First-principles data

We ran HSE06 hybrid DFT on a Mg_Cu center (site 5 of 5) in Pt4NiCu11 [Fmmm] (substituted fraction x = 1/22) and found that its density of states within about 0.4 eV of the Fermi level is 0.333 states/eV per atom. When a neutral Sn vacancy (site 2 of 3) in La2Pd3InSn4 [P-4m2] (30-atom cell) is calculated with HSE12s, the density of states within about 0.4 eV of the Fermi level is 0.379 states/eV per atom.